- Zr₇N₈ (P1̄), dilute Si solute: r2SCAN N-site substitutional solution enthalpy of Si 3.86 eV, heat of solution of silicon on the nitrogen sublattice at the solubility limit 5.56 eV, relaxation volume of Si on the N site 9.7 Å^3
- Ti3GeN2 (P63/mmc), dilute Si solute: r2SCAN N-site substitutional solution enthalpy of Si 3.43 eV, heat of solution of silicon on the nitrogen sublattice at the solubility limit 3.63 eV, relaxation volume of Si on the N site 14.6 Å^3
- anti-NiAs-type niobium nitride, dilute Si solute: r2SCAN N-site substitutional solution enthalpy of Si 4.09 eV, heat of solution of silicon on the nitrogen sublattice at the solubility limit 4.97 eV, relaxation volume of Si on the N site 12.0 Å^3
- ε-tantalum nitride (P6̄2m), dilute Si solute: r2SCAN N-site substitutional solution enthalpy of Si 4.28 eV, heat of solution of silicon on the nitrogen sublattice at the solubility limit 5.14 eV, relaxation volume of Si on the N site 13.0 Å^3
- Zr₂TiN₃ (Immm), dilute Si solute: r2SCAN N-site substitutional solution enthalpy of Si 2.98 eV, heat of solution of silicon on the nitrogen sublattice at the solubility limit 3.95 eV, relaxation volume of Si on the N site 13.7 Å^3
- HfTi₄N₆ (Cmcm), dilute Si solute: r2SCAN N-site substitutional solution enthalpy of Si 3.62 eV, heat of solution of silicon on the nitrogen sublattice at the solubility limit 6.61 eV, relaxation volume of Si on the N site 6.7 Å^3
- Ga₂Hf₅N₃ (R3̄m), dilute Si solute: r2SCAN N-site substitutional solution enthalpy of Si 1.67 eV, heat of solution of silicon on the nitrogen sublattice at the solubility limit 2.86 eV, relaxation volume of Si on the N site 15.3 Å^3